Simulation summary

At the r2SCAN level, ordered In0.8Al0.2As0.6Sb0.4 (R3m, #160) (+1.5% (0001) biaxial strain) shows a mean density of states in a window of roughly ±0.2 eV centred on EF of 0.033 states/eV per atom, a total energy per atom referenced to zero strain of 4.471 meV/atom and a mean in-plane stress (negative in compression) of 1.557 GPa.
At the PBEsol level, ordered Ba0.5Ca0.5Ag2Sn2 (Cmmm, #65) shows an E_f of -0.4 eV/atom.